Simulation summary

[PBEsol] α-cristobalite SiO₂(101) surface with 4.9 single silanol groups per nm², band of the antisymmetric C-H stretch of CH3 bonded to Si (6 modes per cell) at the reacting site before the step O-SiMe3* + ZrCp(NMe2)3 → O-Zr(C5H5)(NMe2)2* + SiMe3(NMe2) (earlier: SiMe3(NMe2) binds at O-H and loses NMe2 as HNMe2), 1.6 nm² supercell (remark: not checked against measurements): infrared intensity (per cell, field normal to the surface) = 7.7 km/mol